Computed values

| compound | space group | system | measured | method | remark | result |
|---|---|---|---|---|---|---|
| Sc₆Pd₇Al₁₆ (311) surface | Fm3̄m, no. 225 | - | - | r²SCAN | - | surface energy σ 1.6 J m-2 |
| Sr₅CaO₆ | C2/m, no. 12 | - | - | r²SCAN | - | mean atomic volume 17 Å3/atom |
| Ba₆Sc₂Al₄O₁₅ | P2/c, no. 13 | - | - | r²SCAN | - | mean atomic volume 15 Å3/atom |
| Ag₂₄Sb₇CS₃₂ | Cm, no. 8 | - | - | r2SCANh | - | computed band gap 0.0 eV |
| CdAs2 | P-3m1 | - | CdAs2 (I4122): band gap = 1.0 eV (approximate value, crystalline) | HSE06 | - | computed band gap 0.0 eV |
| K2NiF4-type Ba₂ZrO₄ | - | start: r²SCAN | - | GW (G0W0 from r2SCAN) | - | computed band gap 5.2 eV |
| SmGaTe₂ | P2₁/m, no. 11 | - | - | r²SCAN | 4f moments left out | net magnetization 0.0 μB per atom |
| Ba9CaW10O40 | I-4 | no spin | - | B3LYP | - | mean atomic volume 17 Å3/atom |
| Tl₂HgBr₈ | C2/m, no. 12 | - | - | the study of doping limits (r2SCAN+rVV10, against HSE06's band edges) | - | E_CBM − E_pin for n-type doping 0.26 eV; p-type pinning energy relative to the VBM 0.94 eV |
| monoclinic Cu₂GeS₃ (001) surface | Cc, no. 9 | - | - | r²SCAN | may be polar | surface energy σ 0.4 J m-2 |
| Np2IrZnGe2 | Pmc21 | - | - | r²SCAN | - | mean atomic volume 20 Å3/atom |
| rhombohedral perovskite LaCuO₃ | - | - | - | HSEsol | - | highest magnetic moment on any atom 0.97 Bohr magnetons; saturation magnetic polarisation Js 0.00 T |
| Ag₄In₄(TeO₄)(SeO₄)₇ | Cm, no. 8 | carriers: electrons | - | HSE06 | - | HSE06 minimum same-k energy spacing from the lowest conduction band to the next near the conduction band minimum (up to 5 eV) 1.58 eV |
| Sc₂InC MAX phase | - | - | - | r²SCAN | - | shear modulus 60 GPa; Young's modulus of elasticity 148 GPa |
| Sc₂Mo | P4/nmm, no. 129 | - | - | r²SCAN | the magnetic order is undecided | highest magnetic moment on any atom 0.41 Bohr magnetons; saturation magnetic polarisation Js 0.11 T; abs(P(EF)) 22 %; energy gain of the FM state over the most stable alternative spin configuration 1 meV per magnetic atom |
| Li₂SrP₂ | I4/mmm, no. 139 | - | - | r²SCAN | - | net magnetization 0.0 μB per atom |
| orthorhombic MnNiGe | Pnma, no. 62 | - | - | r²SCAN | the magnetic order is undecided | highest magnetic moment on any atom 3.54 Bohr magnetons; saturation magnetic polarisation Js 0.98 T; abs(P(EF)) 3 %; energy gain of the FM state over the most stable alternative spin configuration 4 meV per magnetic atom |
| Li₂CdSiSe₄ (100) surface | I4̄, no. 82 | - | - | r2SCAN+rVV10 | about 1.0 eV more on a face of like energy; a learned potential puts a cut that couldn't be used 0.10 J/m² lower | electron affinity at the semilocal level 3.00 eV; ionization energy (IE) calculated with a semilocal XC functional 5.96 eV |
| Ba₂AgCd | Amm2, no. 38 | - | - | r²SCAN | - | mean atomic volume 38 Å3/atom |
| Cd₈Zn₂₃CrTe₃₂ | P4̄2m, no. 111 | - | - | HSE06 | - | computed band gap 1.2 eV |
| Cu₁₆Ga₁₅SbTe₁₆S₁₆ | P1, no. 1 | - | - | r2SCANh | - | computed band gap with SOC 1.52 eV; volumetric mass density 5.39 g/cm^3; decomposition energy (negative if stable) 54 meV/atom |
| Pd₂AuGa | P4/mmm, no. 123 | - | - | r2SCAN+rVV10 | - | volumetric mass density 13.24 g/cm^3; decomposition energy (negative if stable) 18 meV/atom; cohesive energy per atom 4.41 eV atom⁻¹; N(EF) 0.29 per eV per atom |
| In₂WO₆ | P2₁2₁2₁, no. 19 | - | - | HSE06 | - | computed direct band gap 4.21 eV; computed band gap with SOC 4.18 eV |
| YIn(PO₄)₂ | I4̄m2, no. 119 | - | - | r2SCAN+rVV10 | - | computed band gap 4.2 eV |
| HfTaN (111) surface | P4/nmm, no. 129 | - | - | PBEsol | - | WF 3.2 eV |
| hexagonal Mg₂Ni | - | - | - | r²SCAN | - | bulk elastic modulus 71 GPa |
| CsHgScTe₃ | Cmcm, no. 63 | - | - | r2SCAN+rVV10 | - | volumetric mass density 6.06 g/cm^3; decomposition energy (negative if stable) 4 meV/atom; cohesive energy per atom 3.26 eV atom⁻¹ |
| Ba3Fe2O6 | P21/c | - | - | r²SCAN | - | ΔEf -2.4 eV atom⁻¹ |
| PrSc15Mo8O48 | Fmm2 | - | - | r2SCANh | - | ΔEf -3.0 eV atom⁻¹ |
| Ti₃Zn₂O | P4₁32, no. 213 | - | - | r²SCAN | the magnetic order is undecided | highest magnetic moment on any atom 0.32 Bohr magnetons; saturation magnetic polarisation Js 0.23 T; abs(P(EF)) 35 %; energy gain of the FM state over the most stable alternative spin configuration 1 meV per magnetic atom |
| HgZnSn₂Sb₄ (100) surface | I4̄, no. 82 | - | - | r2SCAN+rVV10 | - | ionization energy 4.9 eV |
| Ti₃Ta₂C₄ | P3̄m1, no. 164 | - | - | r²SCAN | - | volumetric mass density 8.98 g/cm^3; decomposition energy (negative if stable) 10 meV/atom; cohesive energy per atom 7.62 eV atom⁻¹; N(EF) 0.20 per eV per atom |